Computed values

ZrTiMo2Mg2C2 [P3m1], 1 + 1 superlattice by PBEsol -> mean density of states in a window of roughly ±0.4 eV centred on EF 0.686 states/eV per atom, highest Gamma-point phonon wavenumber of the calculated cell 666.9 cm-1
ScAlN2 [Pmc21, orthorhombic] by RPA@r2SCAN (remark: doubtful: it includes the strain energy of another functional's geometry) -> E_f -1.6 eV/atom
TiNi4 [R-3m, rhombohedral] by PBEsol+DMFT -> maximum long-time d-shell magnetic moment in the paramagnetic phase 0.319 μ_B, maximum instantaneous local moment of a d shell 1.649 μ_B, mass enhancement factor 2.093
Mg2Ga2S5, sheet, two layers, turned 180°, S over S by r2SCAN+D4 -> EA 3.9 eV
NbVC2 [Pmmm], 3 + 3 superlattice by HISS -> calculated energy gap 0.0 eV
Ti6NbMoCu4 [Pmmm, orthorhombic], superlattice with a 1 + 1 repeat by PBEsol -> volumetric mass density 6.874 g cm⁻³, average distance from each atom to its closest neighbor 2.647 Å, unit cell dimension a 3.125 Å, unit cell dimension b 6.375 Å, unit-cell parameter c 8.854 Å, average nearest-neighbor distance around Mo (CN = 14) 2.855 Å
InBiSe2 [R-3m] by r2SCAN+D3(BJ) -> mean atomic volume 28 Å³ per atom
Ca2PN3 [Cmc21] by PBEsol+D3(BJ) (remark: doubtful: it includes the strain energy of another functional's geometry) -> E_f -1.2 eV/atom
YBiIn2O6 [P-3m1, trigonal], superlattice with a 1 + 1 repeat by GW (G0W0 from PBEsol) -> calculated energy gap 2.1 eV
Zn2Cd2SeTe3 [R3m, rhombohedral], superlattice with a 2 + 2 repeat by PBEsol+U -> mean atomic volume 30 Å³ per atom
KNaNb2O6 [Pmma, orthorhombic], superlattice with a 2 + 2 repeat by SevenNet-0 (machine-learned potential) -> mean atomic volume 13 Å³ per atom
Pb2Sn4S4TeSe [Cm], 1 + 1 superlattice by r²SCAN -> average nearest-neighbor distance around Se (CN = 6) 3.080 Å, average nearest-neighbor distance around Te (CN = 6) 3.143 Å
Cs2CAs2 [C2/m, monoclinic] by HSE06 -> mean nearest-neighbour distance of Cs 3.363 Å
Rb2K2ZnCdPbSn [Cm, monoclinic], superlattice with a 2 + 2 repeat by r²SCAN -> E_f -0.2 eV/atom
La2Ni2SnSiN2 [P21/m, monoclinic], superlattice with a 2 + 2 repeat by HSE06 -> mean density of states in a window of roughly ±0.4 eV centred on EF 0.308 states/eV per atom
ZrSnS4 [I-4, tetragonal] by PET-OMat-S (machine-learned potential) -> mean atomic volume 32 Å³ per atom
FeCo4ZnGa2 [P4/mmm, tetragonal] by PBEsol -> volumetric mass density 9.185 g cm⁻³, average distance from each atom to its closest neighbor 2.434 Å, unit cell dimension a 3.988 Å, unit-cell parameter c 5.644 Å, average nearest-neighbor distance around Co (CN = 8) 2.443 Å
PdTeSe [P3m1, trigonal], superlattice with a 1 + 1 repeat by HSE06+D3(BJ) -> mean atomic volume 21 Å³ per atom
Mg4ZnSiAl4 [Pmmm, orthorhombic], superlattice with a 1 + 1 repeat by PBEsol (remark: doubtful: the k-mesh, or the interpolation on it, may be too coarse) -> unit cell dimension a 2.944 Å, unit cell dimension b 4.378 Å, unit-cell parameter c 13.94 Å
Sc3BiSbTe [P2/c, monoclinic], superlattice with a 2 + 2 repeat by HSE12 -> mean density of states in a window of roughly ±0.4 eV centred on EF 0.299 states/eV per atom
Ge2SeTe [Pm, monoclinic] by r2SCAN+rVV10 (remark: doubtful: the gap is so narrow that the bands may be crossed or inverted) -> calculated energy gap 0.0 eV
B1 MgO by rigid-ion Morse (force field) -> compression modulus 169 GPa; vs measured: bulk modulus 160.3 GPa (ground-state structure, not zinc-blende)
Tl2K2SeS [P21/c, monoclinic], superlattice with a 2 + 2 repeat by HSE06 -> calculated energy gap 1.8 eV
LiRuNiGa [F-43m, cubic] by SCAN -> mean density of states in a window of roughly ±0.4 eV centred on EF 0.775 states/eV per atom